Computed values

Si substituting for Hf at the (110) twin boundary in monoclinic HfO2 (most stable site, charge 0, one solute atom per 1.15 nm²) was studied in r2SCAN, where its distance from the Si solute to the nearest O atom equals 1.62 Å, its Si solute charge from Bader analysis equals 3.30 e and its Si solute Voronoi volume equals 7.7 Å³.